DFT results

1. Hg2GeSe4 [I-4], neutral Ge vacancy, 35-atom cell: r2SCAN average nearest-neighbor outward relaxation at the defect site -0.475 Å, displacement d_max of the most displaced host atom 1.305 Å
2. Si₅C [Cmc2₁, #36], neutral Va_{Si} (site 5 of 5), 60-atom supercell: r2SCAN average nearest-neighbor outward relaxation at the defect site -0.298 Å, displacement d_max of the most displaced host atom 0.510 Å
3. Si₂C₃ [Cm, #8], neutral Va_{Si} (site 4 of 4), 50-atom supercell: r2SCAN average nearest-neighbor outward relaxation at the defect site 0.212 Å, displacement d_max of the most displaced host atom 0.281 Å
4. VFe₂Pt₉ [P4/mmm, #123], neutral Va_{V}, 48-atom supercell: r2SCAN average nearest-neighbor outward relaxation at the defect site -0.005 Å, displacement d_max of the most displaced host atom 0.049 Å
5. MoO₃ [P1, #1], neutral Va_{Mo} (site 1 of 4), 32-atom supercell: r2SCAN average nearest-neighbor outward relaxation at the defect site -0.365 Å, displacement d_max of the most displaced host atom 1.725 Å
6. TiTaCo₄Pt₂ [Pmm2, #25], neutral Va_{Co} (site 4 of 4), 32-atom supercell: r2SCAN (remark: doubtful) average nearest-neighbor outward relaxation at the defect site 0.009 Å, displacement d_max of the most displaced host atom 0.084 Å
7. WIr₂Rh [Amm2, #38], neutral Va_{Ir} (site 3 of 3), 32-atom supercell: r2SCAN average nearest-neighbor outward relaxation at the defect site -0.040 Å, displacement d_max of the most displaced host atom 0.080 Å
8. HfTaNb₆ [Amm2, #38], neutral Va_{Nb} (site 4 of 4), 32-atom supercell: r2SCAN average nearest-neighbor outward relaxation at the defect site -0.031 Å, displacement d_max of the most displaced host atom 0.322 Å
9. CaIrGaAl [R3m, #160], neutral Va_{Al}, 52-atom supercell: r2SCAN average nearest-neighbor outward relaxation at the defect site -0.072 Å, displacement d_max of the most displaced host atom 0.132 Å
10. ScAu₄Zn₂Al [R3̄m, #166], neutral Au_{Sc}, 32-atom supercell: r2SCAN average nearest-neighbor outward relaxation at the defect site 0.015 Å, displacement d_max of the most displaced host atom 0.152 Å
11. ordered Ga₀.₅Al₀.₅P₀.₇₅As₀.₂₅ [C2, #5], neutral P_{As}, 32-atom supercell: PBEsol average nearest-neighbor outward relaxation at the defect site -0.058 Å, displacement d_max of the most displaced host atom 0.061 Å
12. Ta₂Ru₃In [P4/mmm, #123], neutral Va_{In}, 24-atom supercell: r2SCAN average nearest-neighbor outward relaxation at the defect site -0.004 Å, displacement d_max of the most displaced host atom 0.088 Å